At the r2SCAN level, As diffusion along the Σ5 (310)[001] symmetric tilt grain boundary in fcc Cu (remark: this method missed its lab check) shows an Em of the As–vacancy complex on Cu sites, ∥ [001] of 0.68 eV, an Em of the As–vacancy complex on Cu sites, ∥ [1-30] of 0.98 eV, a migration energy of the As interstitial or interstitialcy along [001] of 0.56 eV and a migration energy of the As interstitial or interstitialcy along [1-30] of 0.85 eV.